Calculated properties

Task: estimate the transition-state theory with Eckart tunneling on PBE0-D3(BJ)//ωB97X-D3(BJ) result for the gas-phase reaction Al(CH3)3 + SiF(OSiH3)3 → Al(CH3)2F + Si(CH3)(OSiH3)3 (second reactant: a molecular model of a fluoride; surface modeled: silica) (remark: not checked against measurements).
Answer: log10 k_HPL at 100 °C (k in cm³/molecule/s) -22.5, log10 k_HPL at 200 °C (k in cm³/molecule/s) -21.1, log10 k_HPL at 300 °C (k in cm³/molecule/s) -20.1 and log10 k_HPL at 400 °C (k in cm³/molecule/s) -19.4

Q: What does transition-state theory with Eckart tunneling on r2SCAN-D4//ωB97X-D3(BJ) give for the gas-phase silylation SiCl(CH3)3 + SiH4 → CH3SiCl(CH3)SiH3 + CH4 (remark: not checked against measurements)?
A: The log10 k_HPL at 100 °C (k in cm³/molecule/s) is -53.1, the log10 k_HPL at 200 °C (k in cm³/molecule/s) is -44.8, the log10 k_HPL at 300 °C (k in cm³/molecule/s) is -39.3 and the log10 k_HPL at 400 °C (k in cm³/molecule/s) is -35.4.

Task: estimate the transition-state theory with Eckart tunneling on ωB97M-V//ωB97X-D3(BJ) result for the gas-phase ligand-exchange reaction SiBr4 + Zn(C2H5)2 → SiBr3CH2CH3 + Zn(C2H5)Br (remark: not checked against measurements).
Answer: log10 k_HPL at 100 °C (k in cm³/molecule/s) -27.6, log10 k_HPL at 200 °C (k in cm³/molecule/s) -25.0, log10 k_HPL at 300 °C (k in cm³/molecule/s) -23.4 and log10 k_HPL at 400 °C (k in cm³/molecule/s) -22.1

Q: What does transition-state theory with Eckart tunneling on ωB97M-V//ωB97X-D3(BJ) give for the gas-phase abstraction TiCl4 + SiCl3 → TiCl3 + SiCl4 (remark: not checked against measurements; overstated, as the saddle lies below the reactants)?
A: The log10 k_HPL at 100 °C (k in cm³/molecule/s) is -14.6, the log10 k_HPL at 200 °C (k in cm³/molecule/s) is -14.8, the log10 k_HPL at 300 °C (k in cm³/molecule/s) is -14.8 and the log10 k_HPL at 400 °C (k in cm³/molecule/s) is -14.8.

Q: What does transition-state theory with Eckart tunneling on PBE0-D3(BJ)//ωB97X-D3(BJ) give for the gas-phase silylation Ni(CH2CHCH2)Cp + SiH4 → Ni(SiH3)Cp + CH3CHCH2 (remark: not checked against measurements; part of the path wasn't followed, so the barrier may be higher; needs a change of spin, so may be far slower)?
A: The log₁₀ k∞ at 100 °C (singlet PES, k∞ in cm³ molec⁻¹ s⁻¹) is -23.0, the log₁₀ k∞ at 200 °C (singlet PES, k∞ in cm³ molec⁻¹ s⁻¹) is -20.8, the log₁₀ k∞ at 300 °C (singlet PES, k∞ in cm³ molec⁻¹ s⁻¹) is -19.4 and the log₁₀ k∞ at 400 °C (singlet PES, k∞ in cm³ molec⁻¹ s⁻¹) is -18.3.

Task: estimate the transition-state theory with Eckart tunneling on r2SCAN-D4//ωB97X-D3(BJ) result for the silylation channel of the gas-phase HfCl4 + SiHCl3 reaction leading to Hf(SiCl3)Cl3 + HCl (remark: not checked against measurements).
Answer: log10 k_HPL at 100 °C (k in cm³/molecule/s) -40.6, log10 k_HPL at 200 °C (k in cm³/molecule/s) -35.1, log10 k_HPL at 300 °C (k in cm³/molecule/s) -31.4 and log10 k_HPL at 400 °C (k in cm³/molecule/s) -28.8

Task: estimate the transition-state theory with Eckart tunneling on PBE0-D3(BJ)//ωB97X-D3(BJ) result for the gas-phase reaction WCl5 + Si(CH3)(OSiH3)3 → W(CH3)Cl4 + SiCl(OSiH3)3 (second reactant: a molecular model of a methyl; surface modeled: a low-k organosilicate) (remark: not checked against measurements; strong spin-orbit coupling is left out).
Answer: log10 k_HPL at 100 °C (k in cm³/molecule/s) -36.8, log10 k_HPL at 200 °C (k in cm³/molecule/s) -32.5, log10 k_HPL at 300 °C (k in cm³/molecule/s) -29.6 and log10 k_HPL at 400 °C (k in cm³/molecule/s) -27.6

Task: estimate the transition-state theory with Eckart tunneling on PBE0-D3(BJ)//ωB97X-D3(BJ) result for the gas-phase silylation Al(CH3)2Cl + SiH4 → Al(SiH3)(CH3)Cl + CH4 (remark: not checked against measurements).
Answer: log10 k_HPL at 100 °C (k in cm³/molecule/s) -29.2, log10 k_HPL at 200 °C (k in cm³/molecule/s) -25.9, log10 k_HPL at 300 °C (k in cm³/molecule/s) -23.6 and log10 k_HPL at 400 °C (k in cm³/molecule/s) -21.9

Task: estimate the transition-state theory with Eckart tunneling on PBE0-D3(BJ)//ωB97X-D3(BJ) result for the gas-phase reaction HN(CH3)2 + cyclo[OSiH2OSiH2OSiH2OSiH2] → CH3N(CH3)SiH2OSiH2OSiH2OSiH2OH (second reactant: a molecular model of a siloxane ring of four Si; surface modeled: silica) (remark: not checked against measurements).
Answer: log10 k_HPL at 100 °C (k in cm³/molecule/s) -27.2, log10 k_HPL at 200 °C (k in cm³/molecule/s) -24.6, log10 k_HPL at 300 °C (k in cm³/molecule/s) -22.9 and log10 k_HPL at 400 °C (k in cm³/molecule/s) -21.7

Task: estimate the transition-state theory with Eckart tunneling on PBE0-D3(BJ)//ωB97X-D3(BJ) result for the gas-phase ligand-exchange reaction TaF5 + BCl3 → TaClF4 + BCl2F (remark: not checked against measurements; overstated, as the saddle lies below the reactants).
Answer: log10 k_HPL at 100 °C (k in cm³/molecule/s) -11.9, log10 k_HPL at 200 °C (k in cm³/molecule/s) -12.5, log10 k_HPL at 300 °C (k in cm³/molecule/s) -12.8 and log10 k_HPL at 400 °C (k in cm³/molecule/s) -13.0

Q: What does transition-state theory with Eckart tunneling on PBE0-D3(BJ)//ωB97X-D3(BJ) give for the reaction in which gaseous Ir(acac)(CO)2 and BCl3 swap ligands to produce gaseous IrCl(CO)2 and BCl2OC(CH3)(CHC(CH3)(O)) (acac: acetylacetonate) (remark: not checked against measurements; overstated, as the saddle lies below the reactants)?
A: The log10 k_HPL at 100 °C (k in cm³/molecule/s) is -15.7, the log10 k_HPL at 200 °C (k in cm³/molecule/s) is -15.6, the log10 k_HPL at 300 °C (k in cm³/molecule/s) is -15.5 and the log10 k_HPL at 400 °C (k in cm³/molecule/s) is -15.5.

Task: estimate the transition-state theory with Eckart tunneling on ωB97M-V//ωB97X-D3(BJ) result for the silylation channel of the gas-phase TaBr5 + SiHCl3 reaction leading to Ta(SiCl3)Br4 + HBr (remark: not checked against measurements).
Answer: log10 k_HPL at 100 °C (k in cm³/molecule/s) -35.5, log10 k_HPL at 200 °C (k in cm³/molecule/s) -31.3, log10 k_HPL at 300 °C (k in cm³/molecule/s) -28.5 and log10 k_HPL at 400 °C (k in cm³/molecule/s) -26.6